DFT results

r²SCAN gives ordered AgGa2.5Al2.5 [C2/m] a distance between the nearest silver and aluminum atoms of 2.60 angstrom, a minimum Al–Al interatomic distance of 2.67 angstrom, a distance between the nearest gallium and aluminum atoms of 2.68 angstrom, a distance between the nearest silver and gallium atoms of 2.72 angstrom and a minimum Ga–Ga interatomic distance of 2.74 angstrom.
r²SCAN predicts that Hf2GeC [P63/mmc] (remark: metallic, and in good metals electrons carry most of the heat) has a B/G of 1.60, a compressional wave velocity of 5.11 km/s, a transverse speed of sound of 2.99 km/s, an average acoustic velocity of 3.31 km/s, a θD of 393 K and a κph,min of 0.98 W/(m K).